Calculated properties

- (010)-oriented CsTaP₂ surface (space group C2/c, No. 15): DFT (r2SCAN) surface energy 0.10 J/m²
- Al<sub>5</sub>Cr<sub>2</sub>V<sub>5</sub>O<sub>18</sub> (space group P-1), (010) slab: DFT (r2SCAN) surface energy 1.73 J/m²
- ThTcCoSi2 (space group I-4m2), (105) surface, no spin: DFT (r2SCAN) surface energy 1.77 J/m²
- Sn<sub>2</sub>Se<sub>3</sub> (space group C2/m), (001) slab: r2SCAN+rVV10 surface energy 0.18 J/m²
- Al<sub>5</sub>As<sub>3</sub>S<sub>3</sub> (space group I2<sub>1</sub>2<sub>1</sub>2<sub>1</sub>), (010) slab: r2SCAN+rVV10 surface energy 0.87 J/m²
- Ga<sub>4</sub>Al<sub>2</sub>SbAs<sub>5</sub> (space group P3m1), (10-10) slab: r2SCAN+rVV10 surface energy 0.72 J/m²
- Ba<sub>3</sub>Ta<sub>2</sub>O<sub>8</sub> (space group R-3m), (11-23) slab: DFT (r2SCAN) surface energy 0.64 J/m²
- In4Ga2O9 (space group C2/m), (100) surface: DFT (r2SCAN) surface energy 0.63 J/m²